PET-OMat-S (machine-learned potential) predicts that MnCr₃Te₄ in #111 (remark: without LO-TO splitting) has a top zone-centre optical mode of 214 1/cm.
r²SCAN gives CuY2PSe2 in I-4m2 a density of 4.230 g/cm3, a ⟨d_NN⟩ of 2.601 angstrom, a cell parameter a of 4.385 angstrom, a lattice parameter c of 17.57 angstrom and an average Y-site bond length (4 nearest neighbors) of 2.720 angstrom.
MACE-MPA-0 (machine-learned potential) predicts that Mn₂CrIr₂CuGa₂ in #115 has a frequency of the lowest Γ-point optical mode (negative values denote imaginary frequencies) of 46.73 1/cm.
r²SCAN gives In₂GaS in #63 (-3% biaxial strain in the (010) plane) a volume per atom of 21.8 Å3/atom.